{"formula": "carbon", "sg": "Fd-3m", "case": "interstitial Zn atom, electrically neutral", "xc": "r²SCAN", "Zn–C distance (5th nearest C atom) [Å]": 1.92, "k_stretch(Zn–C) for the 5th nearest C [eV/Å²]": 10.6}